Simulation summary

According to r2SCAN, Be on Ge's site in diamond-cubic Ge in Fd-3m (charge -2) has a Be displacement from the ideal lattice site of 0.00 angstrom.